First-principles data

[rVV10] trigonal Pt3SeS5 in P3m1, no. 156: Voigt–Reuss–Hill shear modulus = 34.76 GPa, Young's modulus E in the Hill approximation = 85.58 GPa, C11 = 185.4 GPa, C12 = 56.24 GPa, C13 = 30.83 GPa, C33 = 34.90 GPa
[DFT-r2SCAN] monoclinic Ac2NSeI in C2/m, no. 12: relative permittivity εr (electronic contribution, averaged over directions) = 5.458, mean long-wavelength refractive index = 2.336